First-principles data

We ran detailed balance with unit sticking on r2SCAN+rVV10//rev-vdW-DF2 on IrF4 adsorbed on the Ir(111) surface (remark: the same calculation in rev-vdW-DF2 missed its lab check on binding energies) and found that its log10 of the desorption rate constant in s⁻¹ at 200 °C is -13.9, its log10 of the desorption rate constant in s⁻¹ at 300 °C is -8.6 and its log10 of the desorption rate constant in s⁻¹ at 400 °C is -4.8.
When RhCl3 adsorbed on the Rh(211) surface is calculated with detailed balance with unit sticking on rev-vdW-DF2 (remark: this method missed its lab check on binding energies; some starts fell apart, so it may be short-lived), the log10 of the desorption rate constant in s⁻¹ at 200 °C is -47.2, the log10 of the desorption rate constant in s⁻¹ at 300 °C is -35.8 and the log10 of the desorption rate constant in s⁻¹ at 400 °C is -27.9.
When SiBr2 adsorbed on Si-terminated C54-TiSi2(111) is calculated with detailed balance with unit sticking on rev-vdW-DF2 (remark: this method missed its lab check on binding energies; some starts fell apart, so it may be short-lived), the log10 of the desorption rate constant in s⁻¹ at 200 °C is -3.7, the log10 of the desorption rate constant in s⁻¹ at 300 °C is -0.1 and the log10 of the desorption rate constant in s⁻¹ at 400 °C is 2.3.
We ran detailed balance with unit sticking on rev-vdW-DF2 on RuF5 adsorption on Ru/Si-terminated CsCl-type RuSi(110) (remark: this method missed its lab check on binding energies; some starts fell apart, so it may be short-lived) and found that its log10 of the desorption rate constant in s⁻¹ at 200 °C is -27.5, its log10 of the desorption rate constant in s⁻¹ at 300 °C is -19.9 and its log10 of the desorption rate constant in s⁻¹ at 400 °C is -14.7.
When MoOBr4(ads) on Si-terminated MoSi2(112), tetragonal phase is calculated with detailed balance with unit sticking on RPBE//rev-vdW-DF2 (remark: the same calculation in rev-vdW-DF2 missed its lab check on binding energies; the surface itself rearranges; some starts fell apart, so it may be short-lived), the log10 of the desorption rate constant in s⁻¹ at 200 °C is -1.5, the log10 of the desorption rate constant in s⁻¹ at 300 °C is 1.8 and the log10 of the desorption rate constant in s⁻¹ at 400 °C is 4.1.
When HF* on Si-terminated NbSi2(10-12) is calculated with detailed balance with unit sticking on rev-vdW-DF2 (remark: this method missed its lab check on binding energies), the log10 of the desorption rate constant in s⁻¹ at 200 °C is 11.9, the log10 of the desorption rate constant in s⁻¹ at 300 °C is 12.2 and the log10 of the desorption rate constant in s⁻¹ at 400 °C is 12.4.
We ran detailed balance with unit sticking on r2SCAN+rVV10//rev-vdW-DF2 on HCN adsorbed on Ni/Si-terminated NiSi(010) (axes b < a < c) (remark: the same calculation in rev-vdW-DF2 missed its lab check on binding energies) and found that its log10 of the desorption rate constant in s⁻¹ at 200 °C is -4.5, its log10 of the desorption rate constant in s⁻¹ at 300 °C is -0.8 and its log10 of the desorption rate constant in s⁻¹ at 400 °C is 1.8.
When Hacac adsorbed on Si-terminated PtSi(011) (axes b < a < c) (Hacac: acetylacetone (enol)) is calculated with detailed balance with unit sticking on RPBE//rev-vdW-DF2 (remark: the same calculation in rev-vdW-DF2 missed its lab check on binding energies), the log10 of the desorption rate constant in s⁻¹ at 200 °C is 11.4, the log10 of the desorption rate constant in s⁻¹ at 300 °C is 12.6 and the log10 of the desorption rate constant in s⁻¹ at 400 °C is 13.4.